rev-vdW-DF2 run on adsorbed (CH3)3CN on Si-terminated Mo5Si3(110) (remark: this method missed its lab check) finished: reaction energy to form it from the gases CH4, NH3 and H2 = 1.43 eV
rev-vdW-DF2//r²SCAN+rVV10 run on clean Ge(100) surface in the p(2×2) buckled-dimer reconstruction, etch step CH3Cl(g) → CH3 (on 1 Ge) + Cl (on 1 Ge) (CH3Cl breaking its C-Cl bond), 1.28 nm² supercell (remark: not checked against measurements) finished: ΔE‡ relative to the adsorbed state = 0.29 eV, E_TS relative to the separated reactants = -0.15 eV, reverse reaction barrier = 1.86 eV, overall activation energy, taken as the largest climb from any state to a later one = 0.29 eV
transition-state theory on r²SCAN+rVV10 run on bare Ru(0001), bis(ethylcyclopentadienyl)ruthenium adsorbed on a full inhibitor layer of 1,2-ethanedithiol (bound by ethanedithiol → C2H5S2* + ½ H2; 3.2 per nm²), 1.57 nm² cell (remark: not checked against measurements; with estimated vibrations) finished: Arrhenius activation energy E_a,des for desorption of the intact molecule, T = 250 °C = 0.68 eV, log10 of the prefactor of molecular desorption in s⁻¹ at 250 °C = 18.2, log10 of the molecular desorption rate constant in s⁻¹ at 150 °C = 10.1, log10 of the molecular desorption rate constant in s⁻¹ at 250 °C = 11.7, log10 of the molecular desorption rate constant in s⁻¹ at 350 °C = 12.7
optB86b-vdW on r²SCAN geometries run on ZrC (space group Fm-3m), Cu on Zr's site (remark: not checked against measurements) finished: dissolution energy of Cu with elemental bulk Cu and Zr as reference states = 7.06 eV